First-principles data

PBEsol (partly with r2SCAN force constants) + T-matrix and Boltzmann transport gives an As interstitial defect in zinc-blende BP (charge +1, no free-carrier scattering, 1e20 defects/cm³, 300 K, relaxation-time approximation) (remark: the same calculation in r2SCAN missed its lab check on dopants that give free carriers; from a small supercell, whose images affect the defect strongly) a phonon frequency (below which 50% of the heat is carried) of 2.8 THz and a phonon mean free path (below which 50% of the heat is carried) of 150 nm. RPBE on rescaled r2SCAN geometries gives migration of the C interstitial in hexagonal TaB2 in P6/mmm (remark: not checked against measurements; the real crystal is probably full of vacancies, unlike this ideal one) a migration barrier for diffusion within the (001) plane (without zero-point energy) of 0.62 eV and a migration barrier for diffusion within the (001) plane (with zero-point energy from r2SCAN) of 0.58 eV. rev-vdW-DF2 gives loss of one H atom from adsorbed Ni(CH2CHCH2)2 to the surface, forming Ni(CH2CHCH2)(CH2CHCH)* and H*, on Al-terminated NiAl(100) (remark: this method missed its lab check) an activation barrier from the adsorbed reactant of 0.75 eV and an energy of the transition state relative to the gas-phase reactant of -2.95 eV. RPBE ΔSCF on r2SCAN+rVV10 geometries gives a C atom (bonded to H, 2 C and Ru, and to Ni of the surface) of intact adsorbed RuCp2 on bare NiSi(010), in the setting Pnma, whose b is the shortest axis (coverage 0.89 per nm²) (remark: its lab check passed, but had no case like this; the thin slab distorts; the surface is metastable, as it has a lower form; partly dissociated, with a bond stretched by over 18%) a core-level C 1s binding energy (from the Fermi level, calibrated to one measured line) of 284.67 eV. rev-vdW-DF2 gives an ordered monolayer of the carboxylic acid C7H6O2 (R-COOH → RCOO* + H*, R = phenyl, H* on a surface anion) on clean α-Al2O3(1-102) surface (2.74 molecules per nm², 2 per cell) (remark: not checked against measurements) a reaction energy per molecule (from the uncoated surface and the gas, negative if favourable) of -3.16 eV and a reaction energy per area (from the uncoated surface and the gas, negative if favourable) of -8.7 eV/nm². DFT (r2SCAN) predicts that an In atom (bonded to 5 O; to 6 O without the defect; 3.33 Å from the defect) at interstitial H (charge -1; as a hydroxyl; nearest metals In at 2.5 Å, In at 2.5 Å, In at 2.6 Å, In at 2.9 Å and In at 2.9 Å) in amorphous In-Zn oxide (In:Zn = 5:1) (remark: not checked against measurements; a learned potential made the glass; the structure isn't a minimum in HSE06; it may ionize in a larger cell; metals trap two of the electrons, and in HSE06 such forms are almost never as stable as charge +1; includes a lasting rearrangement of the glass; without the cell's charged background, about 0.2 eV higher per unit of positive charge; with the core hole its sign may differ) has an initial-state In 1s binding-energy shift (relative to its element's mean in the defect-free film) of 0.05 eV and an initial-state In 1s binding-energy shift (relative to the same atom without the defect) of 0.14 eV. DFT (r2SCAN) predicts that Nb on Ti's site in TiAl3 in I4/mmm has a Bader charge of Nb of -0.41 e, a magnetic moment of Nb of 0 μB, a relaxation volume of 0.5 Å³ and a shortest Nb-Al distance of 2.72 Å. DFT (r2SCAN) predicts that a substitutional vanadium impurity at the Ti site in rhombohedral Pb2ZrTiO6 in R3m has a distance from the V atom to its nearest neighbour, O (charge 0) of 1.74 Å, a displacement of the V atom from the lattice site (charge 0) of 0.08 Å, a distance from the V atom to its nearest neighbour, O (charge -1) of 1.99 Å, a displacement of the V atom from the lattice site (charge -1) of 0.07 Å, a distance from the V atom to its nearest neighbour, O (charge -2) of 2.05 Å and a displacement of the V atom from the lattice site (charge -2) of 0.10 Å. DFT (LDA) predicts that the polar Pca2₁ phase of HfO2 with 3.12 cat.% Ca and 6.25 cat.% Ta (stress-free, one quasi-random Hf29Ta2CaO64 cell, uniform polarization reversal through the tetragonal structure) (remark: not checked against measurements) has a switching barrier of 69.7 meV per formula unit, an energy of the reversed state relative to the start, with the dopants left in place of -3.8 meV per formula unit and a spontaneous polarization (half the charge switched along c) of 56.9 μC/cm². rev-vdW-DF2 gives the band of the in-plane vibration of H bonded to three Mo (mixed with the up-and-down vibration of H bonded to three Mo; 2 modes per cell) at the reacting site before the step SiH3* → SiH2* + H* (earlier: SiH4 dissociates at its bond to H) on clean Mo(110) surface (1.1 nm² cell) (remark: not checked against measurements) an infrared intensity (per cell, field normal to the surface) of 0.1 km/mol. DFT (r2SCAN) predicts that an In atom (with a share of the trapped electrons; neighbours O at 2.12, 2.15, 2.17 and 2.21 Å; nearest metal In at 2.91 Å; 3.73 Å from the defect) at an O vacancy holding one H (charge -1; as H on metal; the missing O was bonded to 2 In and 2 Zn; nearest metals Zn at 1.7 Å, Zn at 2.0 Å, In at 2.3 Å, In at 2.4 Å and Ga at 3.5 Å) in amorphous In-Ga-Zn oxide (In:Ga:Zn = 5:1:3) (remark: not checked against measurements; a learned potential made the glass; it may ionize in a larger cell; metals trap two of the electrons, and in HSE06 such forms are almost never as stable as charge +1; without the cell's charged background, about 0.2 eV higher per unit of positive charge; with the core hole its sign may differ) has an initial-state In 1s binding-energy shift (relative to its element's mean in the defect-free film) of 0.19 eV and an initial-state In 1s binding-energy shift (relative to the same atom without the defect) of 0.33 eV. r2SCAN+rVV10 + transition-state theory with a kT/h prefactor predicts that a normal Si-O bond in the near-interface region of SiO2 on Si-strained Si0.5Ge0.5(001) (0.8 Å into the amorphous SiO2 from interface 1, total charge 0, reaction: Si-O + HF → Si-F + H-O) (remark: one path at one site in one model; an end point may not be fully relaxed; not checked against measurements) has a log10 of the zero-point-corrected forward rate per second (at 125 °C) of -7.8, a log10 of the zero-point-corrected forward rate per second (at 400 °C) of 0.9, a log10 of the zero-point-corrected reverse rate per second (at 125 °C) of 8.9 and a log10 of the zero-point-corrected reverse rate per second (at 400 °C) of 10.8. RPBE on r2SCAN geometries predicts that Au_i in amorphous Pd80Si20 (relaxed from the largest voids, mean over sites) (remark: not checked against measurements; a learned potential made the glass; other atoms move most in some hops) has a solution energy at the easiest hop's saddle (against bulk Au) of 1.41 eV. ωB97X-D3(BJ) predicts that the vapor-phase conversion of NiCl2 into NiHCl2I via HI oxidative addition (remark: spin-contaminated; a species has a lower, rearranged form) has a reaction entropy at 298 K and 1 bar of -122.8 J/(mol K) and a zero-point contribution to the reaction enthalpy of 4.8 kJ/mol. RPBE//rev-vdW-DF2 predicts that the reaction HBr* → Br* + H* on Si/Ti-terminated C54-TiSi2(131) (axes a < b < c) (remark: probably too high; no saddle, as the path falls straight to the products; the top lies below the separated reactants or products) has an energy of the proposed path's top above the adsorbed reactant of -0.08 eV and an energy of the proposed path's top relative to the gas-phase reactant of -0.33 eV. harmonic transition-state theory on r2SCAN+rVV10//rev-vdW-DF2 predicts that the reaction cyclo[CH(Si)CHCHCHCH]* → (Cp)* + Si* on Si/Ti-terminated Ti5Si3(0001) (remark: the same calculation in rev-vdW-DF2 missed its lab check on barriers; run without spin, with rev-vdW-DF2's change with spin added; the program warned about an electronic state) has a log10 of the forward rate constant in s⁻¹ (200 °C) of 12.3, a log10 of the forward rate constant in s⁻¹ (300 °C) of 12.4, a log10 of the forward rate constant in s⁻¹ (400 °C) of 12.5 and a log10 of the backward rate constant in s⁻¹ (300 °C, per site at unit coverages) of 2.5.